Computed values

| formula | symmetry | theory | remark | E_f [eV atom⁻¹] |
|---|---|---|---|---|
| CCd3Sc | Pm-3m, No. 221 | GGA-PBE | - | 0.73 |
| MoS4Ti | P-6m2, No. 187 | DFT-LDA | doubtful: it includes the strain energy of another functional's geometry | -1.20 |
| B4Ga3O12Sc | R32, No. 155 | GGA-PBE | - | -2.31 |
| Co2O4PdPt | C2/m, No. 12 | RPBE | doubtful: it includes the strain energy of another functional's geometry | -0.67 |